Calculated properties

gaseous WOCl3(PMe3), name: trichlorooxo(trimethylphosphine)tungsten / ωB97M-V//ωB97X-D3(BJ) (remark: not checked against measurements) / EA_adiab 1.89 eV
gaseous Ir(MeCp)(C2H4)2, name: bis(ethylene)(methylcyclopentadienyl)iridium / B2GP-PLYP-D3(BJ)//ωB97X-D3(BJ) (remark: not checked against measurements; the ion is at best metastable) / EA_adiab -0.62 eV / anion VDE 0.26 eV
gaseous La(iPrCp)2, name: bis(isopropylcyclopentadienyl)lanthanum / r2SCAN-D4//ωB97X-D3(BJ) (remark: not checked against measurements; a ground state's spin is unsure) / EA_adiab 0.50 eV / anion VDE 0.48 eV
gaseous Mo(CO)(PMe3), name: carbonyl(trimethylphosphine)molybdenum / B2GP-PLYP-D3(BJ)//ωB97X-D3(BJ) (remark: not checked against measurements; spin-contaminated; a ground state's spin is unsure) / EA_adiab 0.61 eV
gaseous RhCp(NMe3), name: (cyclopentadienyl)(trimethylamine)rhodium / B2GP-PLYP-D3(BJ)//ωB97X-D3(BJ) (remark: not checked against measurements; a ground state's spin is unsure; spin-contaminated; an electronic state is unsure; the ion is at best metastable; a dipole-bound anion wouldn't show in this basis) / EA_adiab -0.53 eV
gaseous AlMe2(nBu), name: butyldimethylaluminium / PBE0-D3(BJ)//ωB97X-D3(BJ) (remark: not checked against measurements; the ion is at best metastable) / EA_adiab 0.04 eV / anion VDE 0.77 eV
gaseous GaMe2(iPr), name: isopropyldimethylgallium / CCSD(T)//ωB97X-D3(BJ) (remark: not checked against measurements; the ion is at best metastable) / EA_adiab 0.02 eV / anion VDE 0.75 eV
gaseous SiCl(OMe)3, name: chlorotrimethoxysilane / PBE0-D3(BJ)//ωB97X-D3(BJ) (remark: not checked against measurements; the ion is at best metastable) / EA_adiab -0.65 eV / anion VDE 2.06 eV
gaseous GaH3(OMe2), name: (dimethyl ether)trihydridogallium / ωB97M-V//ωB97X-D3(BJ) (remark: not checked against measurements; the ion is at best metastable; a dipole-bound anion wouldn't show in this basis) / EA (adiabatic, anion made up of loosely associated fragments) -0.17 eV
gaseous CH3CHCH2CH2P(O)(OH)2 / ωB97M-V//ωB97X-D3(BJ) (remark: not checked against measurements) / adiabatic electron affinity including structural rearrangement of the anion 3.34 eV
gaseous BCl2(SMe2), name: dichloro(dimethyl sulfide)boron / ωB97M-V//ωB97X-D3(BJ) (remark: not checked against measurements) / EA (adiabatic, anion made up of loosely associated fragments) 1.10 eV
gaseous Ga(allyl), name: (allyl)gallium / B2GP-PLYP-D3(BJ)//ωB97X-D3(BJ) (remark: not checked against measurements; more diffuse functions might bind the anion more; the ion is at best metastable) / adiabatic electron affinity including structural rearrangement of the anion -0.01 eV / vertical detachment energy of the rearranged negative ion 0.09 eV
gaseous CuCp(CNMe), name: (cyclopentadienyl)(methyl isocyanide)copper / PBE0-D3(BJ)//ωB97X-D3(BJ) (remark: not checked against measurements; the ion is at best metastable; a dipole-bound anion wouldn't show in this basis) / EA_adiab 0.06 eV
gaseous GaH2(NH2), name: amidodihydridogallium / B2GP-PLYP-D3(BJ)//ωB97X-D3(BJ) (remark: not checked against measurements; the ion is at best metastable) / EA_adiab -0.22 eV / anion VDE 0.53 eV
gaseous Ni(CO)(CNMe), name: carbonyl(methyl isocyanide)nickel / ωB97M-V//ωB97X-D3(BJ) (remark: not checked against measurements) / EA_adiab 0.28 eV / anion VDE 0.89 eV
gaseous GaHEt2, name: diethylhydridogallium / ωB97M-V//ωB97X-D3(BJ) (remark: not checked against measurements; the ion is at best metastable) / EA_adiab -0.01 eV / anion VDE 0.71 eV